Calculated properties

Within r2SCAN, O in an interstitial position (O_i) in Mg1 Se8 Zn7 [F-43m] (an ordered alloy) is found to have a Bader charge of the O atom (defect charge 0) of -1.20 e and a Bader charge of the O atom (defect charge -2) of -1.40 e.